First-principles data

gaseous Ir(CH3N(CH3)NH)Cl2 by r2SCAN-D4//ωB97X-D3(BJ) (remark: strong spin-orbit coupling is left out) → E(triplet) − E(singlet) 0.8 kJ mol⁻¹
diamond-cubic germanium [Fd3̄m], oxygen–silicon defect pair (Oᵢ–Si_Ge), in its lowest form at each charge by DD-r2SCAN → V_rel (q = 0) 11.1 Å³, min. slope of formation energy vs. (001) biaxial tensile strain across orientational variants of the defect, charge 0 -70 meV/%, largest (most positive or least negative) strain derivative of the formation energy among defect orientations, (001) biaxial tension, q = 0 -65 meV/%, lowest slope of formation energy vs. tensile strain among defect orientations, uniaxial stress along [110], charge 0 -80 meV/%, dE_f/dε for uniaxial stress ∥ [110] (ε > 0 in tension, q = 0, max. over orientations) 11 meV/%
Ta_Mo in freestanding 1L MoS₂ (2H phase, biaxial strain ε = −2%) by HSE06 hybrid DFT (remark: such sites, shapes and spins missed their lab check) → Ta–S bond length to the nearest neighbor (q = -1) 2.42 Å, Q_B(Ta) at q = -1 1.84 e
reaction Al(C2H5)2(dmap)* → Al(C2H5)(dmap)* + C2H5* on Al-terminated Ni2Al3(10-11), dmap: 1-dimethylamino-2-propoxide by harmonic transition-state theory on rev-vdW-DF2 (remark: this method missed its lab check on barriers; no saddle was found on the path) → log10 of the rate constant of the forward reaction in s⁻¹ at 200 °C 8.7, log10 of the rate constant of the forward reaction in s⁻¹ at 300 °C 9.5, log10 of the rate constant of the forward reaction in s⁻¹ at 400 °C 10.1, log10 of the site-normalized backward rate constant in s⁻¹ at unit coverages, 300 °C 3.9, log10 of the reactive sticking coefficient at 300 °C 0.0
the reaction Mo(NH3)(PF3)3* → Mo(PF3)3* + NH3* on Mo/N-terminated β-Mo2N(001) by harmonic transition-state theory on RPBE//rev-vdW-DF2 (remark: the program warned about an electronic state) → log10 of the site-normalized backward rate constant in s⁻¹ at unit coverages, 300 °C 6.0
3C-SiC [F-43m], interstitial S, in the lowest form on its migration path by DFT (PBEsol) (remark: not checked against measurements) → lowest principal elastic dipole moment at charge +2 and E_F = E_v (positive sign: defect expands the lattice) 19.1 eV, intermediate principal component of the defect elastic dipole in charge state +2, Fermi energy at the valence-band maximum, positive for a defect that expands the host 22.8 eV, largest eigenvalue of the defect force-dipole tensor at charge +2, with the Fermi level at the valence band edge (positive when the defect expands the lattice) 42.6 eV
bare m-HfO₂(1̄11) surface, surface O atom (bonded to 2 Hf, and to C of the adsorbate; 0.1 Å above the adsorbate-free surface's top heavy atom) beside intact adsorbed CoCp(CO)2, coverage 0.76 per nm² by r2SCAN on r2SCAN+rVV10 geometries → ground-state q_Bader(O) -1.28 e, Bader charge on O in the core-hole state, including the charge of the hole -0.77 e
a single Al adatom on bare α-Al2O3(0001) by DFT (PBEsol) (remark: the same calculation in r2SCAN+rVV10 missed its lab check on metal adatoms) → E_b of the adatom relative to the free atom (negative = bound) -2.739 eV
Ti(CH₃)Cl₃* dissociation to Ti(CH₃)Cl₂* + Cl* on the Ti₅Si₃(0001) surface exposing both Si and Ti by harmonic transition-state theory on rev-vdW-DF2 (remark: this method missed its lab check on barriers; the program warned about an electronic state; it probably has a faster way to split) → log10 of the rate constant of the forward reaction in s⁻¹ at 200 °C 11.5, log10 of the rate constant of the forward reaction in s⁻¹ at 300 °C 11.7, log10 of the rate constant of the forward reaction in s⁻¹ at 400 °C 11.9, log10 of the site-normalized backward rate constant in s⁻¹ at unit coverages, 300 °C -5.3, log10 of the reactive sticking coefficient at 300 °C 0.0
rock-salt magnesium oxide, boron replacing magnesium, charge +1, C3v symmetry, local vibrational mode: the highest of 3, 2-fold degenerate by r2SCAN meta-GGA (remark: its lab check passed, but had no case like this) → Δω_harm (¹¹B→¹⁰B at defect B) 41.5 cm⁻¹
Si(100)-(2×1), with one Br on each dimer atom, one impact of a neutral 50 eV Ar atom, incident at 30° from the normal, on a line that passes 1.73 Å from Br 2.1 Å above the top and 1.54 Å from Si 1.2 Å below the top, slab at 0 K, depths below the host's highest atom, negative above it by r2SCAN molecular dynamics (remark: one trajectory, not a mean) → ΔE_pot at 27.5 fs 9.80 eV, ΔE_pot at 32.3 fs 4.28 eV, ΔE_pot at 53.1 fs 23.23 eV, ΔE_pot at 222 fs 28.01 eV, ΔE_pot at 384 fs 25.72 eV, ΔE_pot at 555 fs 23.12 eV
beta-gallium oxide, titanium–fluorine defect pair (Ti_Ga–F_O), charge +1, spin 1/2, on the O site with 3 Ga at a mean 1.91 Å and the Ga site with 6 O at a mean 2.00 Å, about C1 symmetry, nucleus: Ga with 4 O at 1.82 to 1.87 Å, 3.39 Å from the atom with the most spin by HSE06 hybrid DFT → ⁶⁹Ga nuclear quadrupole coupling eQV_zz/h 16.7 MHz, electric field gradient asymmetry parameter 0.62, atomic spin population (Voronoi partitioning) 0.002 electrons, integrated s spin density inside the atomic PAW sphere 0.001 electrons, p-orbital spin population in the atom's PAW sphere 0.001 electrons
TiN(001)/ZrO₂(010)/TiN(001) heterostructure with ZrO₂ in the monoclinic phase, N atom (bonded to 5 Ti at 2.03 to 2.20 Å; 2.9 Å from the defect's centre; in the electrode's outer plane) at O on N's site (in the electrode's outer plane) in a stack by PBEsol ΔSCF on r2SCAN geometries (remark: atoms' shifts narrowly missed their lab check; one small model of the interface; the stack has a lower, rebuilt form; the stack's own moments are left out) → N 1s core-level shift relative to the same atom in the defect-free structure -0.06 eV, initial-state contribution to the N 1s core-level shift relative to the same atom without the defect -0.06 eV, N 1s ΔBE, final-state part (with defect minus without, same atom) 0.00 eV
alpha-gallium nitride, sodium replacing gallium, charge +1, 3 unpaired electrons, no free-carrier scattering, averaged over directions by r2SCAN + T-matrix and Boltzmann transport (remark: this method missed its lab check on dopants that give free carriers; the defect's scattering is probably a little low; leaves out scattering by the defect's spin or reorientation; the change in the bonds probably reaches beyond the atoms calculated; rough, as it's largely extrapolated to long waves; sensitive to a small gap between the defect's levels) → k_L (300 K, defect conc. 1e21 cm⁻³) 25.1 W/mK
clean (100) surface of TiN, C atom (bonded to 2 H, O and C; one of 4 alike) of intact adsorbed Si(OEt)4, coverage 0.86 per nm² by RPBE ΔSCF on r2SCAN+rVV10 geometries (remark: its lab check passed, but had no case like this; the hole is probably overscreened in this small cell) → C 1s BE (vs. E_F, one-point calibration to experiment) 287.40 eV
Ag_5 cluster on the clean RuAl(110) surface, unreacted with the surface by DFT (PBEsol) (remark: the same calculation in r2SCAN+rVV10 missed its lab check) → E_upright/heaped − E_flat 0.53 eV
GaAlAs₂:Te (P-4m2, [Te] = 6.8×10²⁰ cm⁻³, 3.12% of As sites), ordered alloy, periodic array of neutral dopants, at the undoped r2SCAN lattice, no spin-orbit coupling by LAK on r2SCAN geometries (remark: the same calculation in HSE06 missed its lab check; the sampled k-points may miss some valleys) → shift of the absorption edge to higher energy in the dopant-free host with the same number of extra electrons in jellium 0.248 eV, m*_opt (undoped host + jellium, same electron concentration) 0.354 m_e, unscreened ω_p of the jellium-compensated pristine host at equal electron concentration 1.63 eV
adsorbed O₃ on chd-precovered (1.2 nm⁻²) Ru(101̄5), 1.69 nm² cell, chd: 1,3-cyclohexadiene by rev-vdW-DF2 (remark: includes a transfer of charge that depends on the cell, and is probably overstated; an adsorbed state may be short-lived; only a state on top of the layer, and a chemisorbed one may have been missed; it may split as it lands) → total net Bader charge summed over the adsorbate atoms -0.40 e, ΔWF on adsorption 0.87 eV, top harmonic vibrational frequency of the adsorbed species 1055 cm⁻¹
single tungsten adatom on Mo(110) whose surface layer is a quarter Pt by r2SCAN+rVV10 (remark: the added element's arrangement is assumed) → energy change upon incorporation by exchange with a surface atom -1.613 eV
GeSe in the amorphous state, reaction Ge-Ge + NH3 → Ge-NH2 + H-Ge of one molecule with one Ge-Ge bond, at the bond with the lowest transition state found by r2SCAN+rVV10 (remark: barely checked against measurements; a learned potential made the glass; probably about 0.2 eV too low, to judge by coupled cluster on molecules) → barrier height from the molecule's lowest-energy configuration adjacent to the bond 1.11 eV
tungsten mononitride [Pm3̄m], carbon in an interstitial position, most stable site, C next to 6 W, C taken from diamond by r2SCAN+rVV10 on rescaled r2SCAN geometries (remark: not checked against measurements) → solution energy without ZPE correction 0.15 eV
post-reaction complex for the gas-phase ligand metathesis MoBr₄ + Al(CH₃)₃ → Mo(CH₃)Br₃ + Al(CH₃)₂Br, triplet by ωB97X-D3(BJ) → entropy minus the summed entropies of the isolated reactants, all at 1 bar and 298 K -163.3 J/(mol K), bromine–aluminum interatomic distance for the additional bond joining the reactants 2.49 Å, order of the additional bromine-aluminum bond between the two reacting species from Mayer analysis 0.49, overall charge on the first reactant's atoms by Hirshfeld (stockholder) partitioning 0.02 e, sum of atomic spin populations over the first reactant 1.96
gas-phase protolysis TaH3Cp2 + HI → TaH2Cp2I + H2 by ωB97X-D3(BJ) → activation entropy at 298 K and 1 bar relative to the separated reactants on the singlet surface -127.3 J/(mol K), ZPVE term in the enthalpy barrier for the singlet channel with respect to infinitely separated reactants 5.5 kJ mol⁻¹
monoclinic ZrO2 [P21/c], N on O's site next to Si on Zr's site, charge +2, spin 1/2, on the O site with 3 Zr at a mean 2.09 Å, about C1 symmetry, nucleus: O with 1 Si at 1.71 Å and 2 Zr at 2.16 to 2.21 Å, 2.38 Å from the atom with the most spin by HSE06 hybrid DFT → p-orbital spin population in the atom's PAW sphere 0.031 electrons